Calculated properties

Within r2SCAN+rVV10, La2Zn3NiAl2 (P3m1, no. 156) (remark: doubtful: it includes the strain energy of another functional's geometry) is found to have a formation enthalpy of -0.41 eV/atom.
Within r2SCAN, TlMgScI2Br4 (C2, no. 5) is found to have a formation enthalpy of -1.64 eV/atom.
Pd5InSe (P4/mmm, no. 123) was studied in HSE06 (remark: doubtful: it includes the strain energy of another functional's geometry), where its formation enthalpy equals -0.56 eV/atom.
Within r2SCAN+SOC, LaCu2Ga3 (P6/mmm, no. 191) is found to have a formation enthalpy of -0.47 eV/atom.